Q: What does GW (G0W0@HSE06) give for Li₂CdSiS₂Se₂ (Fmm2)?
A: The calculated band gap is 3.7 eV.

Task: estimate the HSE06+D3 result for carbon dioxide-III (Cmce) (at 4 GPa).
Answer: longest distance from C to its first shell of neighbours 1.160 Å and change in volume -21.96 %

Task: estimate the AM05 result for TaPt₂Al₅ (I4/mmm) (remark: doubtful: it includes the strain energy of another functional's geometry).
Answer: formation energy -0.6 eV/atom

Task: estimate the GGA-PBEsol result for AgSnTlS₃ (Cmcm).
Answer: reflectance at 589 nm 45.35 %, refractive index at 589 nm 4.483, extinction coefficient at 589 nm 1.659, refractive index at 193 nm 1.366 and extinction coefficient at 193 nm 1.950

Task: estimate the PET-OMAD-S (machine-learned potential) result for Ta4Al3 (I4/mmm).
Answer: elastic constant C44 65.83 GPa and Poisson's ratio (Hill average) 0.374

Q: What does SOGGA give for CuNi4Al5 (P3m1) (at 2 GPa)?
A: The density of states within about 0.2 eV of the Fermi level is 0.518 states/eV per atom.

Task: estimate the r²SCAN result for MgZnO₂ (Cm) (-0.8% biaxial strain in the (001) plane) (remark: doubtful).
Answer: hole mass (harmonic mean over directions) 1.047 m_e

Q: What does optPBE-vdW give for Co₄Ga₃Ge (R3)?
A: The density of states within about 0.2 eV of the Fermi level is 0.804 states/eV per atom, the spin polarisation near the Fermi level is -8.64 % and the largest spin moment on one atom is 0.501 μB.

Task: estimate the r²SCAN result for Ta3MoSi2 (Fmm2).
Answer: density of states within about 0.2 eV of the Fermi level 0.726 states/eV per atom

Q: What does r²SCAN+rVV10 give for Hf₂SnS₃Se₃ (P3m1)?
A: The lattice constant a is 3.699 Å, the lattice constant c is 18.18 Å, the density is 6.233 g/cm³ and the mean distance to the nearest neighbour is 2.607 Å.

Task: estimate the WC result for Mn₂Fe₅Pt (P4mm).
Answer: density of states within about 0.2 eV of the Fermi level 1.016 states/eV per atom, spin polarisation near the Fermi level 25.01 % and largest spin moment on one atom 2.959 μB

Q: What does LDA (VWN) give for WMo₃S₆Se₂ (Imm2) (at 2 GPa)?
A: The calculated smallest direct gap is 1.169 eV.

Task: estimate the GGA-PBEsol result for Sc₄RuPd₂Zn (R3̄m) (remark: without LO-TO splitting).
Answer: highest zone-center phonon frequency 255 cm-1

Q: What does MACE-MPA-0 (machine-learned potential) give for Yb₂AgAuIn₄ (Amm2) (-3% uniaxial strain along [010])?
A: The energy relative to the unstrained cell is 2.849 meV/atom and the uniaxial stress, positive in tension is -1.132 GPa.

Q: What does GGA-PBEsol give for LaLiCu₂Ni₂ (P3̄m1) (-1% biaxial strain in the (10-10) plane)?
A: The calculated band gap is 0.0 eV.

Q: What does LAK give for Ti₃MoAl₂ (P4/mmm) (at 2 GPa)?
A: The calculated band gap is 0.0 eV.

Task: estimate the GGA-PBEsol result for KMg₂BO₃F₂ (R32).
Answer: hole mass (harmonic mean over directions) 3.501 m_e

Task: estimate the SevenNet-0 (machine-learned potential) result for Ca₅Au₄Mg (P4/mmm) (+2.4% uniaxial strain along [001]).
Answer: energy relative to the unstrained cell 1.112 meV/atom and uniaxial stress, positive in tension 0.598 GPa

Q: What does LMBJ give for BaHfSb₂O₈ (C2/m) (-1.5% biaxial strain in the (001) plane)?
A: The mean electron effective mass is 0.69 m_e.

Task: estimate the HSE result for Pu₄SeS₃ (Pm3̄m) (+2.4% biaxial strain in the (001) plane, other dimensions held).
Answer: net magnetic moment 2.9 μB/atom

Q: What does HSE06+D3 give for C₃H₄I₂O₂ (P2₁/c) (at 1 GPa)?
A: The calculated band gap is 3.8 eV.

Q: What does GGA-PBEsol give for MgHgZn₂O₄ (I4̄2m) (remark: doubtful: the gap is so narrow that the bands may be inverted)?
A: The mean electron effective mass is 0.09 m_e.

Task: estimate the SCAN0 result for KAgCrO4 (I-4).
Answer: calculated band gap 4.2 eV

Task: estimate the LDA result for Ba₂Ag₂ZnO₂Se₂ (I4/mmm).
Answer: formation energy -1.6 eV/atom